Computed values

- gas-phase reaction TeMe(OiPr) → TeMe + OiPr: a collision-limit estimate on ωB97M-V//PBE0-D3(BJ) (remark: not checked against measurements; spin-orbit coupling is treated only roughly) common logarithm of an upper bound on the high-pressure-limit rate constant in s⁻¹ at 200 °C -4.9, common logarithm of an upper bound on the high-pressure-limit rate constant in s⁻¹ at 300 °C -0.8, common logarithm of an upper bound on the high-pressure-limit rate constant in s⁻¹ at 400 °C 2.1
- M-phase (P21/c) ZrO2 (010) film with 6 layers of metal ions and vacuum on both sides, with 1 × (O replaced by 2 F) on each face per 27 Å² cell: r2SCAN+rVV10 (remark: not checked against measurements) mean d(M–F_2c) at the surface 2.13 Å, mean QTAIM charge of surface F with 2 nearest-neighbour cations -0.76 e, mean d(M–O_2c) at the surface 1.97 Å, mean QTAIM charge of surface O with 2 nearest-neighbour cations -1.18 e, mean d(M–O_3c) at the surface 2.17 Å, mean QTAIM charge of surface O with 3 nearest-neighbour cations -1.32 e
- gas-phase MoBr(CO)3⁺ production via e⁻ + MoBr(CO)4 → MoBr(CO)3⁺ + CO + 2e⁻: ωB97M-V//ωB97X-D3(BJ) (remark: not checked against measurements; far from the other functionals) reaction threshold energy from thermochemistry at 0 K 9.10 eV
- HCl-mediated In–P bond scission in the InP model cluster In(OH)2(H2O)-PH2 in water, 3 further explicit waters, etchant at 1 mol/L, its parts already together, a path on which the metal first binds the new group: ωB97M-V/C-PCM//B3LYP-D4 (remark: this method missed its lab check; includes the metal's uptake of water; the metal may hold too few waters) relative free energy of the product complex (PC) at 25 °C, with the sum of the isolated reactants set to zero -63.8 kJ mol⁻¹
- gaseous AlMe(OSiH3), name: methyl(siloxo)aluminium: ωB97M-V//ωB97X-D3(BJ) E(cation//cation) − E(cation//neutral) -0.98 eV, anion energy change on optimisation from the neutral molecule's geometry -0.29 eV
- clean Ru(0001) surface, reaction Hhfac → hfac* + H* (by O-H scission; Hhfac = hexafluoroacetylacetone (enol)), 1.01 nm² cell: rev-vdW-DF2//r2SCAN+rVV10 (remark: r2SCAN+rVV10 missed its lab check on barriers) surface reaction barrier starting from the adsorbed state 0.74 eV, ETS relative to the separated reactants -1.47 eV
- niobium (Nb) (Im-3m), S_{Nb} center: r2SCAN + defect scattering theory dilute-limit defect resistivity per at.% 6.91 μΩ cm per at.%
- monoclinic hafnium oxide, Fe_{i} center, charge +3, spin 3/2, about Ci symmetry, nucleus: Hf with 7 O at 2.04 to 2.29 Å, 3.8 Å from the atom with the most spin, mean of 2 alike: DD-PBE0 on HSE06 geometries Voronoi atomic spin population ρ 0.002 electrons
- 3C-SiC:Ga (F-43m, 1.56% of C sites, [Ga] = 7.6×10²⁰ cm⁻³), periodic array of neutral dopants, at the undoped r2SCAN lattice, no spin-orbit coupling: r2SCAN (remark: not checked against measurements) calculated undoped host band gap 1.720 eV
- gas-phase reaction AlHF2 → AlHF + F: ωB97M-V//PBE0-D3(BJ) (remark: not checked against measurements) ΔH_diss(298 K) of the bond 659.8 kJ mol⁻¹, ΔG (298 K, 1 bar) 618 kJ mol⁻¹, ΔG (500 K, 1 bar) 589 kJ mol⁻¹, ΔG (700 K, 1 bar) 561 kJ mol⁻¹
- product complex for the gas-phase ligand-exchange reaction In(CH3)3 + SiCl4 → In(CH3)2Cl + SiCl3CH3, singlet: ωB97X-D3(BJ) distance between the Si and C atoms that become bonded in the reaction 1.83 Å, Mayer bond order of the Si–C bond formed in the reaction 1.20
- wurtzite GaN with Be on 12.5% of the cation sites and compensating vacancies on 4.17% of the N sites, stress-free, one quasi-random Ga42Be6N46 cell: r2SCAN+rVV10 mean Bader net atomic charge on gallium 1.65 e, mean Bader net atomic charge on beryllium 1.72 e, mean Bader net atomic charge on nitrogen -1.73 e
- Al on free-standing pristine 1L h-BN under +6% biaxial strain (tensile), where it lands, in a periodic sheet of 72 atoms: HSE06+rVV10 on r2SCAN+rVV10 geometries HOMO energy relative to the vacuum level on the atom's side -3.84 eV, absolute LUMO level on the vacuum scale, atom side -2.37 eV
- gaseous HfOBr2, name: dibromooxohafnium: ωB97M-V without VV10//ωB97X-D3(BJ) magnitude of the dipole moment 2.59 D
- amorphous Ga-Zn-O with Ga:Zn = 1:5, O atom (bonded to 3 Zn; to 4 Zn without the defect; 2.98 Å from the defect) at an O vacancy (charge +2; the missing O was bonded to 1 Ga and 2 Zn; nearest metals Zn at 2.0 Å, Ga at 2.0 Å, Zn at 2.5 Å, Zn at 3.2 Å and Ga at 3.2 Å): LAK on r2SCAN geometries (remark: such values missed their lab check; a learned potential made the glass) nuclear quadrupole coupling constant C_Q of ¹⁷O 4.06 MHz
- amorphous Ga2O3, Ga atom (bonded to 4 O at 1.82 to 1.88 Å) (the 2nd highest in coupling of 3 such), defect-free, quenched sample 4: r2SCAN (remark: such values missed their lab check; a learned potential made the glass) ⁷¹Ga QCC (C_Q) -12.4 MHz, electric-field-gradient (EFG) asymmetry η 0.48
- first transition state in the aqueous cleavage of the Ge-H bond of Ge(GeH3)F2-H (a cluster model of germanium) by HF, 3 further explicit waters, etchant at 1 mol/L, associative path; at this point: Ge-F forms and H transfer: B3LYP-D4/C-PCM Ge(central)–H(leaving) bond length 1.528 Å, absolute value of the imaginary frequency 145 1/cm, length of the forming Ge–F bond 2.305 Å, attack angle relative to the bond to the leaving group 79 degrees
- 4-monolayer-thick MoSe2 film with AbA BcB CaC BcB stacking order, sites lettered from the bottom, anions in capitals: r2SCAN+rVV10 (remark: not checked against measurements) interlayer adhesion energy per interface 21.70 meV/Å²
- perovskite SrTiO3:Ca (4 Ca_Sr per 8 f.u.), one quasi-random cell, (001) film clamped to the lattice of SrRuO3, space group Pm: r2SCAN+rVV10 (remark: not checked against measurements; for one orientation of the dopants) maximum oxygen offset with respect to its site in the ideal structure 0.41 Å
- wurtzite GaN co-doped with Mg on 2.08% of cation sites and O on 2.08% of anion sites, stress-free, one quasi-random Ga47MgN47O cell: PBEsol (remark: the same calculation in r2SCAN+rVV10 missed its lab check) basal-plane high-frequency permittivity ε∞,11, 3 ∥ c 5.80, high-frequency relative permittivity ε∞ along c 5.98
- rearranged form of amorphous Si3N4 with F and NH, after replacing 1.7 N per nm² by 3 F each, removal of one surface atom as SiF4(g), 1.16 nm² cell: RPBE//r2SCAN+rVV10 (remark: not checked against measurements; a rebuilt layer, which a real surface needn't reach; an upper bound; one patch of a glass that a learned potential made) removal energy at the easiest site found, with any ligands taken from the surface 3.74 eV
- Si-doped t-HfO2 (P42/nmc) with 3.12% cation substitution and 1.56% of O sites vacant, the vacancies left uncompensated, stress-free, one quasi-random Hf31SiO63 cell: HSE06 on r2SCAN+rVV10 geometries (remark: the same calculation in r2SCAN+rVV10 missed its lab check) relative energy (polar Pca2_1 phase = 0) 33.3 meV per formula unit
- aluminum (Al) (Fm-3m), [010] step on the (100) surface, unreconstructed, one layer high: LDA on rescaled PBEsol geometries (remark: not checked against measurements; not converged with the slab's thickness or the k-mesh; not resolved from the numerical error) A in the step energy per length β(w) = β0 + A/w² (w = terrace width) -166 meV Å
- gaseous MoCl3Br2⁺, singlet, cation of: dibromotrichloromolybdenum: ωB97X-D3(BJ) (remark: a ground state's spin is unsure) widest Br–Mo–Cl angle 137 degrees, narrowest Cl–Mo–Cl angle 87 degrees, largest chlorine–molybdenum–chlorine bond angle 161 degrees